Calculated properties

| crystal | symmetry | system | functional | remark | result |
|---|---|---|---|---|---|
| SiO2 on biaxially strained Si0.75Ge0.25(110) (in-plane lattice constant of Si) | - | Si dangling bond (backed by three Si, a centre of the Pb family) with added F near the interface, 0.8 Å from interface 2 on the Si0.75Ge0.25 side | hybrid DFT (HSE06) | one site in one model; the site was built around H, so may be tight; a lower structure may be missing; not checked against measurements | binding energy (positive if bound) relative to a free F atom (charge 0 before and after) 5.34 eV; binding energy (positive if bound) relative to a free F atom (Fermi level at the VBM of Si0.75Ge0.25) 5.34 eV; binding energy (positive if bound) relative to a free F atom (Fermi level at mid-gap of Si0.75Ge0.25) 5.34 eV; binding energy (positive if bound) relative to a free F atom (Fermi level at the CBM of Si0.75Ge0.25) 5.30 eV |
| aqueous-phase association [B(OH)3] + C3H4O4 ⇌ [B(C3H3O4)(OH)2(H2O)] | - | ligand, in any protonation state: malonate | r²SCAN-D4/SMD//B3LYP-D4 with no outer waters | not checked against measurements, and ωB97M-V/SMD's mean absolute error on binding constants is 8.1 log units | log10 of the equilibrium constant at 25 °C -7.7 |
| SiH3SiH2SiH2 adsorbed on Si-terminated ZrSi2(021) (axes c < a < b) | - | - | RPBE//rev-vdW-DF2 | the same calculation in rev-vdW-DF2 missed its lab check | formation energy (against SiH4(g) and H2(g)) -0.34 eV |
| asymmetric 40.5° grain boundary (5 -14 3)/(-5 -13 6) (Σ23) in fcc Al | - | - | DFT (r2SCAN) | - | excess volume per area 0.37 Å; shortest Al-Al distance 2.53 Å |
| alpha-quartz SiO2 | P3221 | F on O's site, net spin 1 μB at charge 0 and 0 μB at charge -1, in a metastable form at charge -1 | hybrid DFT (HSE06) | one charge is never the lowest (negative U); such barriers missed their lab check, and real ones can be far lower | classical capture barrier from the configuration-coordinate curves (electron capture at charge 0) 0.01 eV; Marcus capture barrier (electron capture at charge 0) 0.01 eV |
| amorphous HfO2 with 6.7 OH per nm² | - | reaction Ru(tmm)(CO)3 → Ru(tmm)(CO)2* + CO (Ru(tmm)(CO)3 = tricarbonyl(trimethylenemethane)ruthenium) at a full inhibitor layer of aniline (bound by aniline + OH* → C6H6N* + H2O; 4.2 per nm²), less one molecule per cell,, 1.19 nm² cell, gas at 10 Pa | transition-state theory on rev-vdW-DF2//r²SCAN+rVV10 | not checked against measurements; from a constrained structure, not a true saddle; one patch of a glass that a learned potential made; with estimated vibrations | Arrhenius activation energy of the reaction from the adsorbed state (250 °C) 2.45 eV; log10 of the rate constant of the reaction from the adsorbed state in s⁻¹ (250 °C) -10.4; log10 of the reaction probability per collision (250 °C) -26.0 |
| bare copper(111) | - | tetrakis(tert-butoxo)hafnium adsorbed on a full inhibitor layer of butylphosphonic acid (bound by BuPO3H2 → PC4H10O3* + ½ H2; 5.4 per nm²), less one molecule per cell,, 1.48 nm² supercell | transition-state theory on optB88-vdW//r²SCAN+rVV10 | not checked against measurements; the reference layer relaxed to a lower form; with estimated vibrations | log10 of the rate constant of molecular desorption in s⁻¹ (150 °C) 8.9; log10 of the rate constant of molecular desorption in s⁻¹ (250 °C) 11.2; log10 of the rate constant of molecular desorption in s⁻¹ (350 °C) 12.7 |
| bare Si(100), with buckled dimers (p(2×2)) | - | band of the Mo-O stretch of O bonded to Mo and Si (mixed with the skeletal bend at Si bonded to O and three Si; one mode per cell) at the reacting site after the step MoO2Cl2 → MoO2Cl* + Cl*, 1.2 nm² cell | r²SCAN+rVV10 | the product may have lower forms | mean length of the stretching bonds 1.912 Å; Cartesian force constant between the bond's two atoms (along the bond) 16.9 eV/Å²; share of the named motion in the band 65 % |
| gas-phase reaction SbH2(NiPr2) → SbH + HNiPr2 | - | - | PBE0-D3(BJ) | not checked against measurements; the products need a change of spin | activation enthalpy at 298 K (one step) 153.4 kJ/mol; activation entropy at 298 K and 1 bar (one step) -4 J/(mol K) |
| an isolated pair of neutral Cs and Au atoms | - | lowest electronic state found, head-on collision, by centre-of-mass energy | scalar-relativistic MP2 | not checked against measurements | distance of closest approach (at 1 eV) 2.109 Å; distance of closest approach (at 3 eV) 2.002 Å; distance of closest approach (at 10 eV) 1.801 Å; distance of closest approach (at 30 eV) 1.566 Å; distance of closest approach (at 100 eV) 1.287 Å; distance of closest approach (at 300 eV) 1.040 Å |
| gaseous AlEt | - | name: ethylaluminium | ωB97M-V without VV10//ωB97X-D3(BJ) | - | dipole moment 0.57 D |
| surface reaction IrO(hfac)(ads) → IrO(ads) + hfac(ads) on Ir(211) | - | hfac: hexafluoroacetylacetonate | harmonic transition-state theory on rev-vdW-DF2 | this method missed its lab check on barriers; the saddle is mainly another motion than the bond's breaking | log10 of the forward rate constant in s⁻¹ (200 °C) 7.1; log10 of the forward rate constant in s⁻¹ (300 °C) 8.1; log10 of the forward rate constant in s⁻¹ (400 °C) 8.9; log10 of the backward rate constant in s⁻¹ (300 °C, per site at unit coverages) 1.8 |
| Gd-doped wurtzite Al0.75Sc0.25N with Gd on 4.17% of cation sites | - | fully relaxed, single Al34Sc12Gd2N48 SQS, single domain | DFT-LDA | the same calculation in r2SCAN+rVV10 missed its lab check | piezoelectric constant d33 19.5 pm/V; piezoelectric constant d31 -7.4 pm/V; piezoelectric constant d15 -3.4 pm/V; piezoelectric constant d33,f of a clamped film (along c) 10.77 pm/V |
| a-InGaZnO4 | - | O atom (bonded to 1 In, 1 Ga and 1 Zn; to 2 In and 1 Zn without the defect; 1.52 Å from the defect) at interstitial H (charge -1; as a hydroxyl; nearest metals Zn at 2.4 Å, Ga at 2.5 Å, Ga at 2.5 Å, In at 2.7 Å and Zn at 3.2 Å) | DFT (r2SCAN) | not checked against measurements; a learned potential made the glass; metals trap two of the electrons, and in HSE06 such forms are almost never as stable as charge +1; includes a lasting rearrangement of the glass; without the cell's charged background, about 0.2 eV higher per unit of positive charge; with the core hole its sign may differ | initial-state O 1s binding-energy shift (relative to its element's mean in the defect-free film) 0.00 eV; initial-state O 1s binding-energy shift (relative to the same atom without the defect) 0.28 eV |
| β-Si3N4 | P63/m | Fe on Si's site, charge -2, spin 2, about Cs symmetry, nucleus: N with 2 Si at 1.64 to 1.65 Å and 1 Fe at 1.95 Å, 1.95 Å from the atom with the most spin, mean of 2 alike | DD-PBE0 on HSE06 geometries | - | isotropic ¹⁴N hyperfine coupling a 1.39 MHz; axial ¹⁴N hyperfine coupling b (A∥ = a + 2b) -0.50 MHz; quadrupole coupling eQVzz/h of ¹⁴N 1.11 MHz; net spin on the atom (in its Voronoi cell) 0.065 electrons |
| Pca21 Sr:ZrO2 (6.25% Sr on the cation sublattice, 3.12% compensating V_O on the O sublattice, dopants filling adjacent (001) cation planes in sequence) | - | fully relaxed Zr30Sr2O62 supercell, single-domain, x_1 along the long axis and x_3 along P, with P referenced to fluorite | DFT-LDA | not checked against measurements; functionals disagree widely | piezoelectric constant e33 -1.22 C/m² |
| antipolar orthorhombic Pbca ZrO2 with a titanium cation fraction of 9.38% | - | stress-free, Zr29Ti3O64 SQS supercell, one configuration | HSE06 on r²SCAN+rVV10 geometries | not checked against measurements | highest filled level relative to the polar Pca21 phase's (aligned at the anions) -0.09 eV; lowest empty level relative to the polar Pca21 phase's (aligned at the anions) -0.20 eV |
| gaseous AlMe2(AsH3) | - | name: (arsine)dimethylaluminium | r²SCAN-D4//ωB97X-D3(BJ) | not checked against measurements | vertical ionization energy 6.23 eV; adiabatic ionization energy 5.43 eV; vertical electron affinity 0.26 eV; adiabatic electron affinity 0.66 eV; anion vertical detachment energy 0.91 eV |
| O3* → O2* + O* on Cp-precovered Ru(0001) (1.3 Cp/nm²) | - | surface cell area 1.59 nm² | optB88-vdW//rev-vdW-DF2 | the same calculation in rev-vdW-DF2 missed its lab check on clean surfaces' barriers; no saddle, as the path falls straight to the products; a reactant or product has no intact minimum; further bonds break past the saddle | energy of the proposed path's top relative to the gas-phase reactant -3.64 eV |
| gas-phase ion-pair formation e⁻ + TeMe(vinyl) → Te(vinyl)⁻ + CH3⁺ + e⁻ | - | - | PBE0-D3(BJ)//ωB97X-D3(BJ) | not checked against measurements | thermochemical threshold energy at 0 K 10.31 eV |
| gaseous AlH2(NMe3) | - | name: dihydrido(trimethylamine)aluminium | ωB97M-V//ωB97X-D3(BJ) | - | Al 3p share of the extra electron's orbital in the relaxed anion 63 %; Al 3s share of the extra electron's orbital in the relaxed anion 25 %; H 1s share of the extra electron's orbital in the relaxed anion 9 %; root-mean-square radius of the extra electron's orbital in the relaxed anion 2.2 Å |
| anatase TiO2 co-doped with 2 Al on Ti and 2 F on O sites per 8 formula units | - | energetically preferred among sampled configurations, mechanically free, P2221 structure, axes a ≤ b of the anatase parent cell | DFT-LDA | not checked against measurements | lattice constant a 3.705 Å; lattice constant b 3.705 Å; lattice constant c 9.472 Å; volume per formula unit 32.51 Å³; largest deviation of a cell angle from 90° 0.1 degrees |
| clean, fully strained Si0.75Ge0.25(001)-2×1, lattice-matched in plane to Si (strain −1.0%) | - | reaction SiH4(g) → SiH3* + H* (dissociative adsorption; SiH3 goes to the Ge atom and H to the Si atom) at the two atoms of one dimer (bare Si and bare Ge), 2.36 nm² surface cell | transition-state theory on HSE06-D3(BJ)//r²SCAN+rVV10 | r2SCAN+rVV10 missed its lab check on barriers; one random arrangement of the alloy | log10 of the rate of crossing the barrier in s⁻¹ (from the gas at 1 Torr, per free site, 400 °C) 3.1; log10 of the rate of crossing the barrier in s⁻¹ (from the gas at 1 Torr, per free site, 600 °C) 3.1; log10 of the rate of crossing the barrier in s⁻¹ (from the gas at 1 Torr, per free site, 800 °C) 3.2; log10 of the rate of crossing the barrier in s⁻¹ (from the gas at 1 Torr, per free site, 1000 °C) 3.3; log10 of the rate constant of crossing the barrier in s⁻¹ (from the adsorbed state, 400 °C) 8.9; log10 of the rate constant of crossing the barrier in s⁻¹ (from the adsorbed state, 600 °C) 9.7 |
| amorphous Ta2O5 with 4.7 OH per nm² | - | reaction O-H* + Hf(OiPr)4 → O-Hf(OiPr)3* + iPrOH (Hf(OiPr)4 = tetraisopropoxohafnium), 1.27 nm² cell, gas at 10 Pa | transition-state theory on rev-vdW-DF2//r²SCAN+rVV10 | this method missed its lab check on sticking probabilities; an upper limit; no saddle was found; one patch of a glass that a learned potential made; the path is probably at a poor site; the slab has a lower form | log10 of the reaction probability per collision (250 °C) 0.0 |